DFT results

## H_i in a-Sn-Zn-O (Sn:Zn = 1:2), averaged across samples
HSE06 + transition-state theory with r²SCAN prefactors results
remark: a learned potential made the glass; the activation energy is too high, to judge by measurements on In-Ga-Zn oxides
activation energy E_a for diffusion of the defect with charge +1 between 100 and 400 °C: 1.12 eV